Computed values

1. ScInSe3 in P3m1: rev-vdW-DF2 cell volume per atom 26.8 A^3/atom